Computed values

Q: What does r²SCAN give for monoclinic CsK$_2$NpO$_4$ in No. 12?
A: The m*$_{DOS}$ (electrons) is 0.89 m0, the CB effective density of states at room temperature is 2.1e+19 cm^-3, the E(next same-spin CB) − E(lowest CB) is 0.21 eV, the absolute energy difference between the majority- and minority-spin conduction band edges is 0.26 eV, the hole effective mass is 12 m0 and the hole DOS mass m$_{dh}$ is 9.9 m0.

Task: estimate the r²SCAN result for hexagonal SrPd$_3$In$_3$ in No. 176.
Answer: average volume per atom 23 A^3/atom

Task: estimate the r²SCAN+rVV10 result for cubic Cs$_2$LiAmI$_6$ in No. 225.
Answer: magnetization 0.16 T

Task: estimate the r²SCAN result for monoclinic Li$_3$Y$_2$PuSe$_6$ in No. 12.
Answer: formation energy from the elements -1.9 eV/atom

Task: estimate the r²SCAN result for orthorhombic Y$_2$RhAuAl$_4$ in No. 38.
Answer: ρ × λ (worst axis) 41.2 ×10⁻¹⁶ Ω m²

Task: estimate the r²SCAN+rVV10 result for monoclinic C$_{11}$H$_{12}$O$_5$ in No. 9.
Answer: valence-band hole effective mass at an angle of 18° to the reciprocal axis c* 5.9 m0 and hole eff. mass (18° from a) 21 m0

Q: What does r²SCAN give for KNiAu3(CN)6 in P312?
A: The average volume per atom is 18 A^3/atom.

Q: What does r²SCAN give for cubic Ca$_2$InSn in No. 225?
A: The mean Bader charge on calcium atoms is 1.32 e, the mean Bader charge on indium atoms is -1.08 e and the mean Bader charge on tin atoms is -1.56 e.

Task: estimate the r²SCAN result for tetragonal Sr$_8$Rh$_3$RuO$_{16}$ in No. 82.
Answer: magnetic moment 0.2 Bohr magnetons per atom

Task: estimate the r²SCAN result for orthorhombic Au$_2$CuGa in No. 38.
Answer: magnitude of the Ga quadrupole coupling constant 14.7 MHz and Ga NQR frequency ν$_{NQR}$ (highest line) 8.26 MHz

Task: estimate the r²SCAN+rVV10 result for triclinic C$_7$H$_{10}$Al$_3$FNO$_{12}$P$_3$ in No. 2.
Answer: F 2p electron count per atom (filled states) 5.7 and DOS-weighted average of E − E$_{VBM}$ over occupied F 2p states -3.29 eV

Task: estimate the r²SCAN result for monoclinic Ba$_2$In$_2$Sn$_2$P in No. 12.
Answer: modulus of rigidity 15.7 GPa, elastic modulus (E) 40.4 GPa, lateral contraction ratio ν 0.28, density 5.71 g cm⁻³, bulk modulus 30.2 GPa and universal anisotropic index 2.0

Q: What does r²SCAN give for CaAgO2 in Cmme?
A: The average volume per atom is 13 A^3/atom.

Task: estimate the r²SCAN+rVV10 result for C8H6CdClN3O3S in P21.
Answer: m$_h$* along b 1.8 m0, effective hole mass 10° away from the [101] direction 12 m0 and effective hole mass 15° away from the [10$\bar{1}$] direction 47 m0

Q: What does r²SCAN give for tetragonal SrPd$_4$As$_3$ in No. 123?
A: The Sr 4d PDOS at E$_F$ (states/eV/Sr atom) is 0.30, the Pd 4d PDOS at E$_F$ (states/eV/Pd atom) is 0.42, the As 4s PDOS at E$_F$ (states/eV/As atom) is 0.061 and the As 4p PDOS at E$_F$ (states/eV/As atom) is 0.47.

Task: estimate the r²SCAN result for tetragonal MgNbZn$_6$ in No. 123.
Answer: modulus of rigidity 37.2 GPa, elastic modulus (E) 98.9 GPa, lateral contraction ratio ν 0.33, density 6.94 g cm⁻³, bulk modulus 96.2 GPa and universal anisotropic index 4.5

Q: What does r²SCAN give for monoclinic NaScCr$_2$O$_8$·2H$_2$O in No. 15?
A: The sodium electric field gradient (V$_{zz}$) is -0.17 ×10²¹ V/m², the asymmetry parameter of the electric field gradient at Na is 0.74, the magnitude of the Na quadrupole coupling constant is 0.427 MHz, the Na NQR frequency ν$_{NQR}$ (highest line) is 0.232 MHz, the scandium electric field gradient (V$_{zz}$) is 0.53 ×10²¹ V/m² and the asymmetry parameter of the electric field gradient at Sc is 0.56.

Task: estimate the r²SCAN+rVV10 result for C5H11CuNO7S in P21.
Answer: modulus of rigidity 7.5 GPa, elastic modulus (E) 20.3 GPa, lateral contraction ratio ν 0.35, density 2.09 g cm⁻³, bulk modulus 22.2 GPa and universal anisotropic index 2.4

Task: estimate the r²SCAN+rVV10 result for tetragonal BiSc$_3$Te$_2$ in No. 139.
Answer: mean Bader charge on bismuth atoms -1.62 e, mean Bader charge on scandium atoms 1.53 e and mean Bader charge on tellurium atoms -1.48 e

Task: estimate the r²SCAN+rVV10 shifted to the HSE06 gap result for monoclinic Cs$_2$KUSe$_4$ in No. 10.
Answer: n (λ = 589 nm, E at 53° to a) 2.26, refractive index at 589 nm at 36° to the c axis 2.49 and refractive index n$_b$ at 589 nm 2.64

Task: estimate the r²SCAN result for Rh$_6$RuMg in P4/mmm.
Answer: bulk modulus K 237 GPa

Task: estimate the r²SCAN result for orthorhombic Au$_2$GeBi in No. 59.
Answer: real part ε$_1$ of the complex permittivity for 633 nm light -15 and Im(ε) at 633 nm 21

Q: What does r²SCAN shifted to the HSE06 gap give for monoclinic CsK$_2$Tl$_3$F$_6$ in No. 12?
A: The long-wavelength index of refraction is 1.74, the high-frequency dielectric constant is 3.03, the refractive index at 589 nm is 1.78, the double refraction at long wavelengths is 0.036, the birefringence (λ = 589 nm) is 0.047 and the reciprocal dispersive power is 25.

Q: What does r²SCAN give for monoclinic Ca$_2$Ni$_2$In in No. 15?
A: The ρ × λ (worst axis) is 30.8 ×10⁻¹⁶ Ω m².